| compound | space group | theory | formation enthalpy [eV atom⁻¹] |
|---|---|---|---|
| Ag2PbCdF6 | P21/c | r2SCAN meta-GGA | -1.9 |
| Mg2Rh2B | Cmmm | r2SCAN meta-GGA | -0.6 |
| Ta5VW2 | I4/mmm | r2SCAN meta-GGA | 0.0 |
| ZnMn4F10 | R-3m | r²SCAN+U | -2.8 |
| PbFeNpO6 | P-31c | r²SCAN+U | -2.0 |
| LaAl3Ge2 | P63/mmc | r2SCAN meta-GGA | -0.3 |
| Ba8IrCu2 | C2/m | r²SCAN+rVV10 | 0.0 |
| Mg3Pd2Ga9 | Immm | r2SCAN meta-GGA | -0.3 |
| NaScCr2O8·2H2O | C2/c | r2SCAN meta-GGA | -1.9 |
| Tm6RuO12 | R-3 | r2SCAN meta-GGA | -3.4 |
| Nb4GeC3 | P63/mmc | r2SCAN meta-GGA | -0.6 |
| La2Ni3As | Fmmm | r2SCAN meta-GGA | -0.6 |